Calculated properties

Crystal  Symmetry  System  Functional  Result
Al₂GaIn₂As₅  I-4m2, tetragonal  -  TPSSh  calculated band gap Eg 1.23 eV
Au₇Pd₂  P-31m, trigonal  -  r²SCAN  a 5.006 Å; c-axis lattice parameter 7.010 Å; ρ_calc 17.37 g/cm^3; avg. NN distance rNN 2.845 Å; mean Pd–neighbor distance (12 nearest neighbors) 2.867 Å
NiRh₅  P4/mmm, tetragonal  -  GGA-PBEsol  C33 410.6 GPa; C44 199.8 GPa; ν (Hill average) 0.266; longitudinal wave speed cL in a polycrystal 6.367 km s⁻¹; transverse acoustic velocity vT in polycrystalline form 3.593 km s⁻¹; ΘD (elastic) 505.9 K
SiSSe  P21/c  -  HSE06+D3(BJ)  calculated band gap Eg 3.56 eV
ZnMgO₂  P-3m1, trigonal  -  r²SCAN  Tr(κL)/3 at 300 K 7.399 W m-1 K-1; lattice contribution to the thermal conductivity normal to the c axis at 300 K 8.858 W m-1 K-1; lattice thermal conductivity parallel to c (300 K) 4.482 W m-1 K-1; orientation-averaged phonon thermal conductivity at 300 K for isotopically pure material 7.567 W m-1 K-1
TiTaSi₂C₄  P3m1, trigonal  -  HSEsol  C33 390.4 GPa; C44 49.68 GPa; ν (Hill average) 0.318; longitudinal wave speed cL in a polycrystal 7.535 km s⁻¹; transverse acoustic velocity vT in polycrystalline form 3.889 km s⁻¹; ΘD (elastic) 569.8 K
CdMg₃TeS₃  R3m, rhombohedral  uniaxial strain ε = +1% along [11-20]  r²SCAN  avg. transverse strain εT -0.344 %
BaCaGeBi  Pmmm, orthorhombic  -  HSE  formation energy -0.54 eV/atom
GaAl3N4  P-43m  -  GGA-PBEsol  lowest optical-branch frequency at the BZ center (negative for an imaginary mode) 242.7 cm^-1; Tr(κL)/3 at 300 K 117.4 W m-1 K-1; orientation-averaged phonon thermal conductivity at 300 K for isotopically pure material 123.3 W m-1 K-1
CaLi₄P₂  R-3m, rhombohedral  -  GAM  effective mass of electrons 0.42 m_e
MoW₃S₃Se₅  P3m1, trigonal  biaxially strained by +2% in the (0001) plane, cell otherwise fixed  rVV10  energy difference ΔE with respect to the unstrained lattice 11.31 meV/atom; avg. in-plane stress (+ = tension) 4.287 GPa
NbAg₃SeTe₃  R3m, rhombohedral  -  GGA-PBEsol  compression modulus 55 GPa
CsSbTe₂  R3m, rhombohedral  -  OFR2  atomic volume 38.3 Å3/atom
MgB₂GeO₆  R-3, rhombohedral  -  r²SCAN  formation energy -2.52 eV/atom
ScLaCN₂O₂  P3m1, trigonal  -  SevenNet-l3i5 (machine-learned potential)  lowest optical-branch frequency at the BZ center (negative for an imaginary mode) 96.43 cm^-1
Al₃GaPN₂As  Pm, monoclinic  -  HSE  calculated band gap Eg 0.50 eV